With PBEsol ΔSCF on r²SCAN geometries, we obtain for a V_Be-V_O pair in wurtzite beryllia in No. 186 (charge 0, atom: Be with 4 O at 1.56 to 1.70 Å, 2.6 Å from the defect) (remark: such values missed their lab check, which had only other elements) a change in beryllium 1s binding energy from its perfect-crystal value of -0.68 eV.